Calculated properties

rev-vdW-DF2//r2SCAN+rVV10 gives the reaction O-[C3H9Si]* + MoF6 → O-MoF5* + [C3H9Si]F at a full inhibitor layer of (dimethylamino)trimethylsilane (bound by SiMe3(NMe2) + H* → SiC3H9* + C2H7N; 2.8 per nm²), less one molecule per cell, on a-SiO2 (4.1 OH/nm²) (cell footprint 1.45 nm²) (remark: not checked against measurements; an unconfirmed saddle; one patch of a glass that a learned potential made; the slab has a lower form) an E_TS relative to the separated reactants of 1.39 eV and an energy barrier with respect to the adsorbed state of 1.71 eV. optB88-vdW//r2SCAN+rVV10 gives the reaction [C5H7O2]* + HfCpCl3 → Cl* + [C5H7O2]Hf(C5H5)Cl2* (HfCpCl3 = trichloro(cyclopentadienyl)hafnium) at a full inhibitor layer of acetylacetone (enol) (bound by Hacac → C5H7O2* + ½ H2; 2.7 per nm²) on pristine Cu(111) (cell footprint 1.48 nm²) (remark: not checked against measurements; from a constrained structure, not a true saddle; the top may be a constrained point on the way into the layer) an E_TS relative to the separated reactants of -0.16 eV. ωB97M-V//r2SCAN+rVV10 gives the reaction O-H* + MoOF4 → O-MoOF3* + HF on a-HfO2 (6.7 OH/nm²) (cell footprint 1.19 nm²) (remark: r2SCAN+rVV10 missed its lab check on barriers; one patch of a glass that a learned potential made; the products lie above the transition state; the saddle covers only part of the step) an E_TS relative to the separated reactants of -1.29 eV. r2SCAN+rVV10 gives the reaction [C4H9S]* + TiCl4 → Cl* + [C4H9S]TiCl3 at a full inhibitor layer of butanethiol (bound by BuSH → C4H9S* + ½ H2; 5.6 per nm²), less one molecule per cell, on pristine TiN(100) (cell footprint 1.78 nm²) (remark: not checked against measurements; from a constrained structure, not a true saddle; the reference layer relaxed to a lower form) an E_TS relative to the separated reactants of 0.42 eV. optB88-vdW//r2SCAN+rVV10 gives the reaction [C3H9OSi]* + Hf(NMe2)4 → NMe2* + [C3H9OSi]Hf(NMe2)3* (Hf(NMe2)4 = tetrakis(dimethylamido)hafnium) at a full inhibitor layer of methoxytrimethylsilane (bound by SiMe3(OMe) → SiC4H11O* + ½ H2; 2.5 per nm²) on bare Ru(0001) (1.57 nm² cell) (remark: not checked against measurements; from a constrained structure, not a true saddle) an E_TS relative to the separated reactants of 0.52 eV and an energy barrier with respect to the adsorbed state of 1.41 eV. r2SCAN+rVV10 predicts that the reaction Ru(tmm)(CO)3 → Ru(tmm)(CO)2* + CO (Ru(tmm)(CO)3 = tricarbonyl(trimethylenemethane)ruthenium) at a full inhibitor layer of benzoic acid (bound by PhCOOH + NH2* → C7H5O2* + NH3; 4.3 per nm²), less one molecule per cell, on amorphous Si3N4 with 4.3 NH2 and 4.3 NH per nm² (1.16 nm² cell) (remark: not checked against measurements; a higher saddle may lie on the way; from a constrained structure, not a true saddle; its edge-sharing tetrahedra may be unusually reactive; one patch of a glass that a learned potential made; the slab has a lower form) has an E_TS relative to the separated reactants of 2.49 eV, an energy barrier with respect to the adsorbed state of 3.06 eV and a transition-state destabilization by the inhibitor (positive if raised), inhibited minus uninhibited surface at their respective best sites of 1.57 eV. rev-vdW-DF2//r2SCAN+rVV10 predicts that the reaction MoCl5 → MoCl5* (between the inhibitors) at a full inhibitor layer of butylamine (bound by BuNH2 → C4H10N* + ½ H2; 6.1 per nm²), less one molecule per cell, on pristine W(110) (cell footprint 1.48 nm²) (remark: not checked against measurements; the top may be a constrained point on the way into the layer) has an E_TS relative to the separated reactants of -0.57 eV. ωB97M-V//r2SCAN+rVV10 gives the reaction MoO2Cl2 → MoO2Cl* + Cl* at a full inhibitor layer of aniline (bound by aniline → aniline*; 0.9 per nm²) on a-Al2O3 (F coverage: 7.2 nm⁻²) (cell footprint 1.11 nm²) (remark: not checked against measurements; from a constrained structure, not a true saddle; one patch of a glass that a learned potential made; the constraint may raise the top; the slab has a lower form) an E_TS relative to the separated reactants of -0.49 eV and an energy barrier with respect to the adsorbed state of 0.47 eV. r2SCAN+rVV10 gives the reaction HfCl4 → HfCl3* + Cl* at a full inhibitor layer of acetylacetone (enol) (bound by Hacac → C5H7O2* + ½ H2; 3.3 per nm²), less one molecule per cell, on pristine Mo(110) (cell footprint 1.54 nm²) (remark: not checked against measurements) an E_TS relative to the separated reactants of -1.46 eV, an energy barrier with respect to the adsorbed state of 0.08 eV, a transition-state destabilization by the inhibitor (positive if raised), inhibited minus uninhibited surface at their respective best sites of 1.72 eV and a final-state energy with products adsorbed, relative to reactants at infinite separation of -1.74 eV. RPBE//r2SCAN+rVV10 predicts that the etch step Cl(g) → Cl (on its neighbour Si), with the surface's Ge-Si (the named bond) parted (the first reaction of Cl• near the Ge-Si dimer bond of (*Si)2(*SiCl)GeCl; Ge in place of the reacting Si atom) on Si(100)-(2×1) slab fully Cl-capped at the dimers, one Cl per dimer atom (simulation cell with a 1.18 nm² cross-section parallel to the surface) (remark: r2SCAN+rVV10 missed its lab check on barriers; another bond may react more easily; its electronic state is in doubt; semilocal DFT tends to lower or remove radicals' barriers; the etchant has already bound at the start; the path was followed in a higher electronic state; the saddle may be that of another motion; without the halogen atom's spin-orbit coupling) has a transition state energy with respect to the separated reactants of -0.48 eV. rev-vdW-DF2 on r2SCAN+rVV10 geometries predicts that the reaction Si-C + NH3 → Si-NH2 + H-C of one molecule with one Si-C bond in non-crystalline SiBCN with 8 atom % H (represented by Si28B24N54C8H10) (at one 1.77 Å bond picked for a low transition state and for a low product, with the attacked Si bonded to 2 N and 1 C, and the leaving C to 1 B and 2 Si at angles of 110° and 117° to the bond) (remark: barely checked against measurements; the glass is a bond-switching model; this glass's gap and easiest reactions may be those of defects; probably about 0.2 eV too low, to judge by coupled cluster on molecules; the attacked bond doesn't fully break) has a transition-state energy relative to the gas-phase molecule and pristine glass of -0.31 eV and a ΔE‡ relative to the molecule's lowest minimum beside the bond of 1.39 eV. optB88-vdW//r2SCAN+rVV10 gives the reaction O-H* + Ru(EtCp)2 → O-Ru(EtCp)* + EtCpH (Ru(EtCp)2 = bis(ethylcyclopentadienyl)ruthenium) at a full inhibitor layer of butylphosphonic acid (bound by BuPO3H2 + OH* → PC4H10O3* + H2O; 4.7 per nm²), less one molecule per cell, on a-Ta2O5 (4.7 OH/nm²) (cell footprint 1.27 nm²) (remark: not checked against measurements; from a constrained structure, not a true saddle; one patch of a glass that a learned potential made; the reference layer relaxed to a lower form; the slab has a lower form) an E_TS relative to the separated reactants of 2.09 eV, an energy barrier with respect to the adsorbed state of 3.10 eV and a transition-state destabilization by the inhibitor (positive if raised), inhibited minus uninhibited surface at their respective best sites of 2.24 eV. r2SCAN on r2SCAN+rVV10 geometries predicts that the reaction Si-O + H2O → Si-OH + H-O of one molecule with one Si-O bond in FSG (SiOF) with 7 at.% F (modeled as Si36F8O68) (for one 1.62 Å bond between the attacked Si (bound to 1 F, 3 O) and the leaving O (bound to 2 Si, bond angle 135°), selected for a low-energy transition state) (remark: barely checked against measurements; the glass is a bond-switching model; probably about 0.2 eV too low, to judge by coupled cluster on molecules) has a transition-state energy relative to the gas-phase molecule and pristine glass of 0.79 eV and a ΔE‡ relative to the molecule's lowest minimum beside the bond of 1.03 eV. PBE0-D3(BJ) on r2SCAN+rVV10 geometries predicts that the reaction Si-O + HCl → Si-Cl + H-O of one molecule with one Si-O bond in porous low-k organosilicate glass (SiCOH) with two methyl groups per three Si atoms (simulated as Si27C18O45H54) (scission of a representative 1.62 Å bond, with 3 O and 1 C around the attacked silicon and 2 Si subtending 141° at the leaving oxygen) (remark: barely checked against measurements; the glass is a bond-switching model; probably about 0.2 eV too low, to judge by coupled cluster on molecules) has a transition-state energy relative to the gas-phase molecule and pristine glass of 1.17 eV and a ΔE‡ relative to the molecule's lowest minimum beside the bond of 1.52 eV. rev-vdW-DF2//r2SCAN+rVV10 predicts that the reaction O-H* + Hf(NMe2)4 → O-Hf(NMe2)3* + HNMe2 (Hf(NMe2)4 = tetrakis(dimethylamido)hafnium) at a full inhibitor layer of trimethoxy(propyl)silane (bound by Si(nPr)(OMe)3 + H* → SiC5H13O2* + CH4O; 2.3 per nm²) on hydroxylated monoclinic ZrO2(-111), with 4.5 bridging OH per nm² (1.33 nm² cell) (remark: not checked against measurements; from a constrained structure, not a true saddle) has an E_TS relative to the separated reactants of 3.45 eV, an energy barrier with respect to the adsorbed state of 3.98 eV and a transition-state destabilization by the inhibitor (positive if raised), inhibited minus uninhibited surface at their respective best sites of 5.34 eV.